{"formula": "aqueous [Mg(C₂HO₄)(H₂O)₄]⁺ ion", "case": "octahedral, singlet, ligand bound by 2 carboxyl O, protonated at carboxyl O; ligand, in any protonation state: oxalate", "xc": "ωB97M-V/SMD//B3LYP-D4 with no outer waters", "IAO net charge q(Mg) [e]": 1.66, "q_IAO(oxalate) [e]": -0.88, "mean IAO partial charge on the H₂O ligands [e]": 0.06, "intrinsic atomic orbital (IAO) charge of the most positive hydrogen [e]": 0.444}